crystal & system & method & remark & result \\
\hline
reaction MoH2Cp2* → MoH2(Cp)* + (Cp)* on Mo(110) precovered with 11.4 H per nm² & in-plane cell area 1.75 nm² & harmonic transition-state theory on RPBE//rev-vdW-DF2 & an adsorbed state may be short-lived; may be too fast, as any rise to the separated fragments isn't counted & log10 k$_{f}$(200 °C) in s⁻¹ 12.3; log10 k$_{f}$(300 °C) in s⁻¹ 12.3; log10 k$_{f}$(400 °C) in s⁻¹ 12.3 \\
reaction CH$_{2}$* + O* → CH* + OH* on the Ru(10$\bar{1}$1) surface & - & harmonic transition-state theory on rev-vdW-DF2 & this method missed its lab check on barriers & log10 of the site-normalized forward rate constant in s⁻¹ at unit coverages, 200 °C 3.1; log10 of the site-normalized forward rate constant in s⁻¹ at unit coverages, 300 °C 4.9; log10 of the site-normalized forward rate constant in s⁻¹ at unit coverages, 400 °C 6.1; log10 of the backward rate constant in site⁻¹ s⁻¹ at 300 °C and unit coverages 2.1 \\